SevenNet-0 (machine-learned potential) gives ordered Sc₀.₅Al₀.₅N [P3m1, #156] an elastic constant C44 of 55.59 GPa.

GFN1-xTB (tight binding) predicts that SnGe₃Si₈ [P3m1, #156] (+1.2% biaxial strain in the (0001) plane) has a V/N of 23.6 Å³ per atom.

MACE-MPA-0 (machine-learned potential) predicts that KLaZrBiO₆ [F4̄3m, #216] has a softest optical mode frequency at q = 0 (negative if unstable) of -258.9 cm-1.

MACE-MPA-0 (machine-learned potential) predicts that ScBiAl₂O₆ [P4/mmm, #123] has a ΔEf of -2.57 eV atom⁻¹.

GGA-PBEsol gives CaZrMn₂Co₂ [Imm2, #44] (+2% biaxial strain in the (001) plane) a d_max from Zr to its first coordination shell of 3.108 angstrom and a perpendicular strain ε⊥ along the (001) normal of -2.058 %.

r2SCAN+rVV10 gives ordered MoS₀.₇₅Te₁.₂₅ [Cm, #8] (-2.25% uniaxial strain along [100]) a d_max from Mo to its first coordination shell of 2.735 angstrom and a mean transverse normal strain of 0.191 %.

GGA-PBE predicts that ordered Ta₀.₅Nb₀.₅As₀.₅P₀.₅ [P3m1, #156] (+3.6% shear strain between [11-20] and [0001]) has a theoretical band gap of 0.00 eV.

GGA-PBE predicts that Fe2GaO4 [Imma] (+1.2% biaxial strain in the (001) plane) has a maximum local spin moment of 3.309 Bohr magnetons, an energy relative to the unstrained structure of 1.624 meV/atom and an avg. in-plane stress (+ = tension) of 2.012 GPa.